First-principles data

LaFeF6 (Fm-3m) | r²SCAN+U | D_calc 3.29 g/cm^3
La₂Ir₃ZnP₄ (P4̄m2) | DFT (r2SCAN) | D_calc 10 g/cm^3